First-principles data

Task: estimate the GGA-PBEsol result for the (110) surface of CaTiF6 (Fm-3m) (11.6 Å film).
Answer: calculated smallest direct gap 3.879 eV

Q: What does r2SCAN+rVV10 give for Li2ZnGeO4 (Pmn21)?
A: The calculated smallest direct gap is 3.800 eV.

Task: estimate the HISS result for the (010) surface of In3GaN2As2 (Cm) (7.7 Å film).
Answer: calculated smallest direct gap 1.688 eV

Q: What does LDA give for the (100) surface of AcHO2 (P21/m) (13.0 Å film)?
A: The calculated smallest direct gap is 3.131 eV.